Relaxed structures from a DFT study of a C dangling bond (backed by three C) near the interface of SiO2 on diamond(111)

They can include metastable forms and reference structures, such as a clean host or a free molecule. Learned potentials proposed many of the starting structures, and made any amorphous part.

A reaction's end (C200FH4O66Si24, net moment 1 μB), relaxed in r2SCAN:
295
Lattice="10.0686 0 0 1.2586 10.8996 0 0.5318 0.5294 20.6019" pbc="T T T"
C 0.134 0.13 0.697
C 2.664 0.126 0.709
C 5.166 0.111 0.664
C 7.687 0.124 0.69
C 1.39 2.315 0.708
C 3.911 2.31 0.677
C 6.427 2.302 0.681
C 8.963 2.307 0.733
C 2.638 4.503 0.725
C 5.165 4.495 0.693
C 7.694 4.478 0.692
C 10.2 4.483 0.749
C 8.93 6.642 0.732
C 1.375 6.658 0.68
C 3.896 6.686 0.72
C 6.422 6.676 0.707
C 5.165 8.845 0.73
C 7.674 8.832 0.707
C 10.196 8.839 0.675
C 2.658 8.853 0.682
C 2.654 1.581 1.21
C 5.167 1.574 1.169
C 7.688 1.575 1.216
C 10.208 1.579 1.223
C 1.383 3.766 1.246
C 3.909 3.765 1.21
C 6.423 3.76 1.199
C 8.951 3.762 1.246
C 2.639 5.949 1.209
C 5.162 5.945 1.234
C 7.675 5.93 1.212
C 10.197 5.927 1.241
C 1.391 8.119 1.182
C 3.908 8.13 1.225
C 6.417 8.121 1.229
C 8.936 8.112 1.215
C 2.652 10.301 1.228
C 5.172 10.293 1.214
C 7.683 10.295 1.218
C 10.201 10.295 1.19
C 5.166 1.577 2.738
C 1.39 8.119 2.745
C 10.2 10.294 2.746
C 2.652 1.582 2.757
C 7.683 1.576 2.756
C 10.206 1.578 2.763
C 1.392 3.758 2.776
C 3.909 3.76 2.756
C 6.423 3.758 2.752
C 8.939 3.759 2.774
C 2.642 5.945 2.759
C 5.163 5.94 2.767
C 7.677 5.932 2.76
C 10.202 5.941 2.772
C 3.902 8.124 2.763
C 6.426 8.118 2.765
C 8.942 8.118 2.758
C 2.651 10.3 2.763
C 5.171 10.304 2.758
C 7.683 10.299 2.758
C 8.942 0.849 3.267
C 1.393 0.854 3.275
C 3.91 0.855 3.268
C 6.424 0.852 3.266
C 2.651 3.033 3.278
C 5.166 3.03 3.264
C 7.68 3.03 3.275
C 10.2 3.031 3.285
C 1.39 5.214 3.284
C 3.904 5.214 3.272
C 6.421 5.21 3.275
C 8.939 5.212 3.282
C 2.646 7.395 3.272
C 5.163 7.395 3.277
C 7.682 7.39 3.274
C 10.201 7.394 3.273
C 1.389 9.571 3.265
C 3.909 9.575 3.276
C 6.425 9.573 3.275
C 8.943 9.571 3.269
C 8.94 0.849 4.811
C 1.391 0.853 4.815
C 3.909 0.856 4.814
C 6.423 0.853 4.811
C 2.651 3.032 4.82
C 5.165 3.03 4.813
C 7.679 3.03 4.816
C 10.199 3.03 4.821
C 1.391 5.214 4.821
C 3.905 5.212 4.814
C 6.422 5.21 4.815
C 8.94 5.213 4.817
C 2.646 7.393 4.814
C 5.165 7.393 4.815
C 7.684 7.391 4.814
C 10.202 7.394 4.815
C 1.389 9.571 4.809
C 3.909 9.575 4.816
C 6.426 9.574 4.814
C 8.943 9.573 4.813
C 1.39 2.305 5.333
C 3.907 2.307 5.335
C 6.422 2.303 5.33
C 8.938 2.301 5.33
C 2.649 4.487 5.334
C 5.162 4.484 5.327
C 7.68 4.485 5.327
C 10.2 4.486 5.33
C 1.391 6.668 5.333
C 3.905 6.664 5.327
C 6.423 6.666 5.327
C 8.942 6.666 5.328
C 2.646 8.846 5.325
C 5.168 8.847 5.326
C 7.684 8.847 5.326
C 10.203 8.846 5.329
C 3.908 11.029 5.328
C 6.426 11.028 5.327
C 8.94 11.025 5.328
C 11.457 11.025 5.324
C 1.389 2.304 6.874
C 3.904 2.307 6.882
C 6.421 2.303 6.875
C 8.937 2.301 6.872
C 2.649 4.487 6.878
C 5.163 4.484 6.87
C 7.681 4.485 6.863
C 10.199 4.486 6.866
C 1.392 6.667 6.875
C 3.906 6.662 6.869
C 6.426 6.667 6.867
C 8.943 6.665 6.866
C 2.647 8.846 6.865
C 5.169 8.847 6.864
C 7.686 8.848 6.867
C 10.204 8.845 6.873
C 3.907 11.028 6.87
C 6.426 11.028 6.869
C 8.94 11.025 6.875
C 11.456 11.025 6.865
C 2.643 1.58 7.397
C 5.162 1.579 7.393
C 7.678 1.574 7.397
C 10.197 1.575 7.386
C 1.389 3.76 7.382
C 3.904 3.761 7.399
C 6.422 3.759 7.378
C 8.938 3.756 7.373
C 2.647 5.941 7.396
C 5.168 5.937 7.382
C 7.68 5.94 7.379
C 10.204 5.939 7.382
C 1.395 8.117 7.395
C 3.905 8.115 7.366
C 6.432 8.125 7.381
C 8.944 8.117 7.377
C 2.643 10.302 7.374
C 5.171 10.302 7.372
C 7.68 10.301 7.39
C 10.201 10.297 7.386
C 5.156 1.579 8.94
C 10.195 1.576 8.93
C 1.386 3.76 8.916
C 6.424 3.76 8.912
C 8.938 3.764 8.902
C 5.174 5.942 8.924
C 7.69 5.935 8.919
C 10.196 5.934 8.922
C 3.911 8.131 8.908
C 6.435 8.125 8.926
C 8.945 8.114 8.909
C 2.655 10.293 8.929
C 5.156 10.295 8.923
C 7.678 10.3 8.941
C 10.2 10.295 8.929
C 2.639 1.579 8.952
C 7.678 1.576 8.955
C 3.903 3.762 8.955
C 2.646 5.943 8.954
C 1.399 8.114 8.955
C 3.908 9.571 9.303
C 3.885 0.848 9.448
C 5.159 3.032 9.448
C 7.693 3.035 9.433
C 10.183 3.033 9.418
C 6.436 5.217 9.442
C 8.941 5.209 9.407
C 5.183 7.414 9.402
C 7.688 7.381 9.441
C 10.206 7.378 9.443
C 8.94 9.572 9.433
C 1.387 0.845 9.462
C 8.935 0.849 9.456
C 6.414 0.853 9.474
C 2.64 3.035 9.466
C 1.378 5.215 9.455
C 3.91 5.219 9.457
C 2.664 7.403 9.47
C 1.398 9.561 9.451
C 6.414 9.572 9.46
H 8.939 5.201 10.492
O 3.822 0.826 10.849
O 7.739 3.059 10.839
O 10.127 3.051 10.818
O 5.231 7.478 10.781
O 8.943 9.576 10.844
O 1.399 0.815 10.886
O 8.923 0.841 10.862
O 6.393 0.852 10.898
O 2.628 3.039 10.886
O 5.153 3.029 10.863
O 1.323 5.22 10.881
O 3.931 5.238 10.875
O 6.483 5.219 10.871
O 7.708 7.335 10.86
O 10.209 7.33 10.855
O 2.713 7.454 10.899
O 1.433 9.532 10.865
O 6.369 9.568 10.886
Si 1.323 3.735 11.519
Si 6.45 3.729 11.502
Si 4.029 6.731 11.498
Si 8.964 8.112 11.498
Si 11.435 10.993 11.536
Si 6.345 11.041 11.554
F 3.798 9.471 12.875
O 4.476 6.691 13.022
O 1.083 3.63 13.089
O 6.51 3.64 13.089
O 9.023 8.258 13.082
O 11.309 10.951 13.134
O 6.233 11.117 13.156
H 3.388 9.534 13.714
O 7.172 6.787 14.115
Si 5.55 6.547 14.211
Si 8.486 7.704 14.49
Si 5.845 3.63 14.561
Si 4.931 0.791 14.675
O 4.775 2.416 14.683
Si 0.849 3.338 14.651
Si 11.505 11.163 14.719
O 5.186 5.077 14.797
O 0.77 1.749 14.965
O 9.522 3.929 15.222
O 9.753 6.934 15.181
O 2.612 10.142 15.233
O 6.39 0.562 15.302
O 2.12 4.068 15.332
O 5.093 7.65 15.274
O 8.189 8.94 15.508
O 10.157 10.813 15.544
O 5.056 10.961 15.6
O 7.004 3.559 15.668
Si 8.644 10.425 16.008
Si 8.353 4.113 16.329
Si 3.787 10.285 16.366
O 3.183 6.304 16.529
Si 2.371 4.915 16.68
Si 9.845 6.46 16.739
Si 4.411 7.342 16.69
O 8.413 5.666 16.873
O 3.993 8.848 17.095
O 10.961 5.363 17.171
O 10.258 7.762 17.645
O 8.433 10.603 17.606
O 3.254 11.156 17.626
O 8.484 3.244 17.679
O 3.108 3.858 17.665
O 5.519 6.672 17.664
Si 8.292 3.492 19.243
Si 3.178 3.621 19.245
Si 5.669 6.535 19.248
Si 10.628 7.862 19.221
Si 8.258 10.772 19.192
Si 3.2 10.898 19.219
O 5.684 0.579 19.833
O 1.867 7.139 19.847
O 10.71 9.353 19.84
O 0.659 0.676 19.892
O 3.241 0.65 19.901
O 8.232 0.652 19.875
O 6.967 2.821 19.868
O 9.565 2.846 19.945
O 1.896 2.887 19.888
O 4.449 2.854 19.858
O 5.691 5.043 19.864
O 8.279 4.993 19.864
O 3.125 5.074 19.924
O 9.43 7.101 19.943
O 4.418 7.277 19.919
O 6.943 7.259 19.893
O 8.178 9.325 19.895
O 3.237 9.4 19.853
H 5.698 9.371 20.247
H 10.731 5.009 20.266

A reaction's end (C200FH4O66Si24, net moment 1 μB), relaxed in r2SCAN:
295
Lattice="10.0686 0 0 1.2586 10.8996 0 0.5318 0.5294 20.6019" pbc="T T T"
C 0.136 0.129 0.698
C 2.666 0.126 0.714
C 5.168 0.11 0.666
C 7.689 0.123 0.69
C 1.391 2.315 0.709
C 3.912 2.31 0.678
C 6.428 2.302 0.683
C 8.964 2.307 0.733
C 2.64 4.503 0.726
C 5.166 4.495 0.695
C 7.696 4.478 0.692
C 10.202 4.483 0.749
C 8.931 6.642 0.733
C 1.377 6.658 0.681
C 3.898 6.686 0.723
C 6.423 6.676 0.708
C 5.167 8.845 0.733
C 7.676 8.832 0.708
C 10.198 8.839 0.676
C 2.66 8.853 0.685
C 2.656 1.581 1.213
C 5.169 1.574 1.171
C 7.689 1.574 1.216
C 10.21 1.579 1.223
C 1.385 3.766 1.247
C 3.911 3.766 1.211
C 6.425 3.759 1.2
C 8.952 3.761 1.246
C 2.64 5.95 1.211
C 5.163 5.946 1.236
C 7.676 5.93 1.213
C 10.199 5.927 1.242
C 1.393 8.119 1.184
C 3.91 8.13 1.228
C 6.419 8.121 1.23
C 8.937 8.111 1.216
C 2.654 10.301 1.231
C 5.174 10.293 1.218
C 7.685 10.294 1.219
C 10.203 10.294 1.191
C 5.168 1.577 2.739
C 1.393 8.119 2.747
C 10.203 10.294 2.747
C 2.654 1.582 2.759
C 7.684 1.575 2.756
C 10.208 1.578 2.764
C 1.394 3.758 2.776
C 3.911 3.76 2.757
C 6.425 3.758 2.752
C 8.941 3.759 2.774
C 2.643 5.945 2.76
C 5.165 5.941 2.769
C 7.679 5.932 2.761
C 10.204 5.941 2.772
C 3.904 8.124 2.766
C 6.427 8.118 2.767
C 8.943 8.118 2.759
C 2.653 10.299 2.765
C 5.173 10.304 2.761
C 7.684 10.298 2.759
C 8.944 0.849 3.268
C 1.395 0.854 3.277
C 3.912 0.855 3.27
C 6.425 0.852 3.267
C 2.653 3.033 3.279
C 5.167 3.03 3.264
C 7.682 3.03 3.274
C 10.202 3.031 3.285
C 1.392 5.215 3.285
C 3.905 5.214 3.273
C 6.423 5.21 3.276
C 8.941 5.212 3.281
C 2.647 7.396 3.274
C 5.165 7.395 3.28
C 7.684 7.39 3.275
C 10.203 7.394 3.273
C 1.391 9.571 3.267
C 3.911 9.575 3.279
C 6.427 9.573 3.277
C 8.945 9.571 3.27
C 8.943 0.849 4.811
C 1.394 0.853 4.817
C 3.911 0.856 4.816
C 6.425 0.853 4.812
C 2.653 3.033 4.821
C 5.167 3.03 4.813
C 7.681 3.03 4.814
C 10.201 3.03 4.82
C 1.394 5.214 4.821
C 3.906 5.213 4.815
C 6.424 5.211 4.815
C 8.942 5.213 4.816
C 2.649 7.394 4.816
C 5.167 7.393 4.818
C 7.686 7.391 4.814
C 10.204 7.394 4.816
C 1.392 9.571 4.811
C 3.91 9.575 4.819
C 6.428 9.574 4.816
C 8.945 9.572 4.814
C 1.393 2.305 5.333
C 3.909 2.307 5.335
C 6.424 2.304 5.329
C 8.94 2.301 5.328
C 2.651 4.487 5.335
C 5.164 4.484 5.327
C 7.682 4.485 5.326
C 10.202 4.486 5.329
C 1.394 6.668 5.334
C 3.907 6.665 5.331
C 6.425 6.667 5.328
C 8.944 6.666 5.328
C 2.649 8.847 5.329
C 5.169 8.847 5.33
C 7.686 8.847 5.327
C 10.205 8.845 5.33
C 3.91 11.028 5.332
C 6.427 11.027 5.33
C 8.942 11.025 5.327
C 11.46 11.024 5.326
C 1.391 2.305 6.874
C 3.907 2.307 6.882
C 6.424 2.303 6.872
C 8.94 2.302 6.868
C 2.651 4.487 6.877
C 5.165 4.484 6.869
C 7.683 4.486 6.861
C 10.202 4.486 6.864
C 1.394 6.666 6.876
C 3.909 6.664 6.874
C 6.428 6.667 6.868
C 8.945 6.665 6.866
C 2.65 8.846 6.87
C 5.171 8.847 6.869
C 7.688 8.848 6.867
C 10.206 8.844 6.873
C 3.909 11.028 6.875
C 6.426 11.028 6.872
C 8.942 11.025 6.872
C 11.459 11.025 6.868
C 2.645 1.581 7.399
C 5.166 1.58 7.391
C 7.68 1.575 7.392
C 10.199 1.576 7.384
C 1.392 3.76 7.381
C 3.906 3.761 7.398
C 6.425 3.759 7.376
C 8.941 3.757 7.37
C 2.649 5.94 7.397
C 5.171 5.935 7.382
C 7.683 5.94 7.378
C 10.206 5.939 7.382
C 1.397 8.117 7.397
C 3.907 8.12 7.377
C 6.435 8.125 7.383
C 8.946 8.117 7.376
C 2.648 10.3 7.383
C 5.169 10.3 7.383
C 7.683 10.301 7.388
C 10.202 10.297 7.384
C 5.162 1.582 8.935
C 7.681 1.578 8.947
C 10.194 1.579 8.926
C 1.387 3.761 8.914
C 6.428 3.76 8.909
C 8.94 3.765 8.897
C 5.178 5.938 8.922
C 7.693 5.934 8.919
C 10.198 5.933 8.92
C 3.913 8.122 8.911
C 6.439 8.124 8.928
C 8.947 8.114 8.908
C 2.648 10.298 8.926
C 5.166 10.301 8.923
C 7.684 10.301 8.937
C 10.2 10.296 8.924
C 2.641 1.582 8.954
C 3.906 3.761 8.954
C 2.648 5.938 8.952
C 1.398 8.112 8.957
C 3.894 0.858 9.448
C 5.164 3.034 9.446
C 7.697 3.036 9.426
C 10.183 3.035 9.415
C 6.441 5.215 9.442
C 8.944 5.208 9.405
C 5.189 7.405 9.402
C 7.692 7.38 9.442
C 10.206 7.377 9.443
C 3.909 9.573 9.404
C 8.943 9.572 9.431
C 1.383 0.852 9.463
C 6.421 0.856 9.469
C 8.934 0.852 9.45
C 2.641 3.037 9.468
C 1.379 5.213 9.454
C 3.914 5.214 9.458
C 2.662 7.394 9.472
C 1.392 9.562 9.452
C 6.424 9.574 9.46
H 8.942 5.199 10.49
O 3.852 0.861 10.848
O 7.748 3.058 10.83
O 10.124 3.056 10.814
O 5.245 7.442 10.78
F 3.908 9.573 10.78
O 8.945 9.576 10.84
O 1.375 0.842 10.887
O 8.91 0.85 10.855
O 6.41 0.861 10.894
O 2.627 3.042 10.886
O 5.162 3.032 10.859
O 1.321 5.218 10.878
O 3.937 5.22 10.879
O 6.493 5.214 10.873
O 7.713 7.334 10.859
O 10.209 7.328 10.855
O 2.696 7.41 10.901
O 1.401 9.54 10.864
O 6.407 9.575 10.886
Si 1.319 3.735 11.521
Si 6.463 3.722 11.501
Si 4.028 6.712 11.495
Si 8.967 8.114 11.499
Si 11.416 11.003 11.535
Si 6.365 11.053 11.55
O 4.458 6.766 13.023
O 1.072 3.64 13.088
O 6.536 3.606 13.085
O 9.025 8.266 13.081
O 11.315 10.942 13.127
H 3.915 9.45 13.203
O 6.213 11.103 13.151
O 7.173 6.786 14.09
Si 5.549 6.559 14.198
Si 5.837 3.624 14.543
Si 8.48 7.707 14.486
Si 0.831 3.333 14.649
Si 4.891 0.79 14.672
O 4.758 2.419 14.657
O 5.166 5.074 14.722
Si 11.488 11.152 14.72
O 0.75 1.746 14.946
O 9.503 3.928 15.219
O 9.744 6.937 15.181
O 6.337 0.56 15.323
O 2.104 4.057 15.334
O 5.123 7.641 15.289
O 2.529 10.134 15.308
O 8.17 8.941 15.502
O 10.102 10.846 15.504
O 5.003 10.966 15.572
O 6.974 3.585 15.677
Si 8.616 10.43 16.002
Si 8.337 4.119 16.329
Si 3.749 10.276 16.358
O 3.189 6.292 16.508
Si 2.366 4.911 16.674
Si 9.841 6.464 16.738
Si 4.408 7.339 16.688
O 8.409 5.67 16.875
O 3.985 8.841 17.091
O 10.959 5.368 17.167
O 10.255 7.764 17.646
O 8.428 10.599 17.606
O 3.276 11.159 17.638
O 8.471 3.247 17.676
O 3.104 3.86 17.666
O 5.509 6.662 17.668
Si 8.29 3.492 19.242
Si 3.178 3.621 19.244
Si 10.628 7.863 19.221
Si 8.258 10.771 19.191
Si 3.207 10.898 19.222
Si 5.667 6.534 19.25
O 5.686 0.578 19.836
O 1.868 7.14 19.848
O 10.712 9.353 19.842
O 0.664 0.674 19.895
O 3.245 0.651 19.909
O 8.232 0.651 19.876
O 6.967 2.821 19.87
O 9.565 2.845 19.944
O 1.897 2.887 19.89
O 4.449 2.855 19.86
O 5.692 5.043 19.867
O 8.28 4.993 19.864
O 3.126 5.074 19.925
O 9.431 7.101 19.944
O 4.418 7.277 19.923
O 6.942 7.258 19.894
O 8.179 9.325 19.897
O 3.24 9.4 19.858
H 5.698 9.372 20.25
H 10.734 5.009 20.267

A reaction's end (C200FH3O66Si24), relaxed in r2SCAN:
294
Lattice="10.0686 0 0 1.2586 10.8996 0 0.5318 0.5294 20.6019" pbc="T T T"
C 0.136 0.129 0.697
C 2.665 0.126 0.713
C 5.168 0.11 0.665
C 7.688 0.123 0.689
C 1.391 2.315 0.709
C 3.912 2.31 0.678
C 6.428 2.302 0.683
C 8.963 2.307 0.732
C 2.639 4.503 0.726
C 5.166 4.494 0.696
C 7.696 4.478 0.692
C 10.202 4.483 0.749
C 8.931 6.642 0.732
C 1.377 6.658 0.681
C 3.897 6.686 0.723
C 6.423 6.676 0.708
C 5.166 8.845 0.733
C 7.675 8.832 0.707
C 10.197 8.839 0.676
C 2.659 8.853 0.684
C 2.655 1.581 1.212
C 5.168 1.574 1.171
C 7.689 1.574 1.216
C 10.209 1.579 1.223
C 1.385 3.766 1.247
C 3.91 3.766 1.212
C 6.425 3.759 1.2
C 8.952 3.761 1.245
C 2.64 5.95 1.211
C 5.163 5.946 1.237
C 7.676 5.931 1.213
C 10.199 5.927 1.242
C 1.393 8.119 1.184
C 3.91 8.13 1.228
C 6.418 8.121 1.23
C 8.937 8.112 1.215
C 2.654 10.301 1.23
C 5.173 10.293 1.217
C 7.684 10.294 1.219
C 10.203 10.294 1.19
C 5.167 1.577 2.739
C 1.392 8.119 2.747
C 10.202 10.294 2.747
C 2.654 1.582 2.759
C 7.684 1.575 2.756
C 10.208 1.578 2.764
C 1.393 3.758 2.776
C 3.91 3.76 2.757
C 6.425 3.758 2.753
C 8.94 3.759 2.774
C 2.643 5.945 2.76
C 5.165 5.941 2.769
C 7.678 5.933 2.761
C 10.203 5.941 2.772
C 3.903 8.124 2.766
C 6.427 8.118 2.766
C 8.943 8.118 2.759
C 2.652 10.299 2.765
C 5.173 10.304 2.76
C 7.684 10.298 2.759
C 8.944 0.849 3.268
C 1.395 0.854 3.277
C 3.912 0.855 3.27
C 6.425 0.852 3.267
C 2.652 3.033 3.279
C 5.167 3.03 3.264
C 7.682 3.03 3.274
C 10.202 3.031 3.285
C 1.391 5.215 3.285
C 3.905 5.215 3.273
C 6.422 5.21 3.276
C 8.941 5.212 3.281
C 2.647 7.396 3.274
C 5.165 7.395 3.28
C 7.683 7.39 3.274
C 10.203 7.394 3.273
C 1.391 9.571 3.267
C 3.911 9.575 3.279
C 6.427 9.573 3.277
C 8.944 9.571 3.27
C 8.943 0.849 4.811
C 1.393 0.853 4.817
C 3.91 0.856 4.816
C 6.424 0.853 4.812
C 2.652 3.033 4.821
C 5.166 3.03 4.813
C 7.681 3.03 4.814
C 10.201 3.03 4.821
C 1.393 5.214 4.822
C 3.906 5.213 4.816
C 6.423 5.211 4.815
C 8.941 5.213 4.816
C 2.648 7.394 4.816
C 5.166 7.393 4.818
C 7.685 7.392 4.815
C 10.204 7.395 4.816
C 1.391 9.571 4.812
C 3.91 9.575 4.819
C 6.427 9.574 4.816
C 8.945 9.572 4.814
C 1.392 2.305 5.333
C 3.908 2.307 5.335
C 6.424 2.304 5.329
C 8.94 2.301 5.328
C 2.651 4.487 5.335
C 5.164 4.484 5.327
C 7.682 4.485 5.326
C 10.202 4.486 5.33
C 1.393 6.668 5.334
C 3.907 6.665 5.331
C 6.425 6.667 5.329
C 8.944 6.666 5.328
C 2.648 8.847 5.329
C 5.168 8.847 5.331
C 7.686 8.847 5.327
C 10.204 8.845 5.33
C 3.91 11.028 5.332
C 6.426 11.027 5.33
C 8.942 11.025 5.327
C 11.46 11.024 5.327
C 1.391 2.305 6.874
C 3.906 2.307 6.883
C 6.423 2.304 6.872
C 8.939 2.302 6.869
C 2.651 4.487 6.878
C 5.165 4.484 6.869
C 7.683 4.486 6.861
C 10.201 4.486 6.864
C 1.394 6.667 6.876
C 3.908 6.664 6.875
C 6.428 6.667 6.868
C 8.945 6.665 6.866
C 2.649 8.846 6.87
C 5.17 8.847 6.87
C 7.687 8.848 6.867
C 10.206 8.845 6.873
C 3.908 11.028 6.875
C 6.426 11.028 6.873
C 8.941 11.025 6.872
C 11.459 11.025 6.869
C 2.644 1.581 7.399
C 5.165 1.58 7.392
C 7.68 1.575 7.392
C 10.199 1.577 7.385
C 1.391 3.761 7.381
C 3.905 3.761 7.399
C 6.424 3.76 7.376
C 8.94 3.757 7.37
C 2.649 5.94 7.398
C 5.17 5.935 7.383
C 7.682 5.94 7.379
C 10.206 5.939 7.382
C 1.396 8.117 7.397
C 3.907 8.12 7.378
C 6.434 8.125 7.383
C 8.945 8.117 7.377
C 2.648 10.3 7.385
C 5.168 10.3 7.384
C 7.683 10.301 7.389
C 10.201 10.298 7.385
C 5.162 1.583 8.936
C 7.68 1.578 8.947
C 10.194 1.58 8.926
C 1.387 3.761 8.915
C 6.427 3.76 8.909
C 8.94 3.766 8.897
C 5.178 5.938 8.923
C 7.693 5.935 8.919
C 10.197 5.933 8.921
C 3.912 8.123 8.912
C 6.439 8.124 8.928
C 8.947 8.114 8.908
C 2.648 10.298 8.928
C 5.165 10.301 8.925
C 7.684 10.301 8.937
C 10.199 10.296 8.924
C 2.641 1.582 8.954
C 3.905 3.762 8.955
C 2.647 5.938 8.953
C 1.398 8.113 8.957
C 3.893 0.858 9.449
C 5.163 3.034 9.447
C 7.696 3.036 9.426
C 10.183 3.036 9.415
C 6.44 5.215 9.443
C 8.943 5.208 9.405
C 5.189 7.405 9.403
C 7.692 7.38 9.442
C 10.206 7.377 9.443
C 3.909 9.573 9.41
C 8.942 9.572 9.431
C 1.383 0.853 9.464
C 6.42 0.856 9.47
C 8.933 0.852 9.45
C 2.641 3.037 9.469
C 1.378 5.213 9.455
C 3.913 5.215 9.46
C 2.661 7.394 9.473
C 1.391 9.563 9.452
C 6.424 9.574 9.461
H 8.942 5.199 10.49
O 3.852 0.862 10.849
O 7.747 3.058 10.829
O 10.123 3.056 10.814
O 5.244 7.442 10.779
F 3.907 9.573 10.787
O 8.944 9.576 10.84
O 1.375 0.842 10.887
O 6.409 0.861 10.896
O 8.908 0.851 10.855
O 2.626 3.043 10.887
O 5.162 3.032 10.86
O 1.32 5.218 10.879
O 3.937 5.222 10.882
O 6.493 5.214 10.873
O 7.713 7.334 10.859
O 10.208 7.328 10.855
O 2.695 7.411 10.9
O 1.4 9.54 10.864
O 6.407 9.575 10.886
Si 1.318 3.735 11.521
Si 6.463 3.721 11.501
Si 4.027 6.716 11.496
Si 8.967 8.114 11.499
Si 11.415 11.004 11.535
Si 6.363 11.052 11.551
O 4.455 6.789 13.025
O 1.07 3.638 13.089
O 6.538 3.604 13.085
O 9.024 8.266 13.081
O 11.318 10.94 13.126
O 6.2 11.095 13.151
O 7.171 6.786 14.09
Si 5.546 6.562 14.196
Si 5.837 3.626 14.541
Si 8.48 7.706 14.486
Si 0.829 3.331 14.65
Si 4.902 0.786 14.672
O 4.764 2.414 14.659
O 5.16 5.074 14.71
Si 11.5 11.145 14.718
O 0.748 1.744 14.948
O 9.502 3.927 15.219
O 9.744 6.935 15.18
O 6.359 0.558 15.303
O 2.103 4.055 15.334
O 5.125 7.639 15.293
O 2.56 10.135 15.284
O 8.172 8.938 15.504
O 10.122 10.826 15.512
O 5.026 10.959 15.585
O 6.971 3.593 15.677
Si 8.626 10.426 16
Si 8.336 4.121 16.329
Si 3.761 10.273 16.357
O 3.189 6.29 16.509
Si 2.365 4.909 16.674
Si 9.841 6.464 16.738
Si 4.409 7.337 16.691
O 8.409 5.672 16.877
O 3.986 8.838 17.094
O 10.959 5.367 17.168
O 10.256 7.764 17.645
O 8.427 10.603 17.602
O 3.274 11.154 17.634
O 8.47 3.247 17.676
O 3.103 3.859 17.665
O 5.509 6.658 17.669
Si 8.29 3.492 19.242
Si 3.178 3.62 19.244
Si 10.629 7.863 19.22
Si 8.258 10.772 19.189
Si 3.206 10.897 19.219
Si 5.667 6.533 19.251
O 5.685 0.578 19.835
O 1.867 7.14 19.848
O 10.711 9.353 19.841
O 0.664 0.674 19.893
O 3.244 0.651 19.908
O 8.232 0.651 19.875
O 6.967 2.821 19.87
O 9.564 2.845 19.944
O 1.897 2.887 19.89
O 4.449 2.855 19.86
O 5.692 5.042 19.868
O 8.279 4.993 19.864
O 3.126 5.074 19.925
O 9.431 7.101 19.944
O 4.418 7.277 19.923
O 6.942 7.258 19.894
O 8.178 9.325 19.896
O 3.24 9.4 19.857
H 5.698 9.372 20.249
H 10.733 5.009 20.266
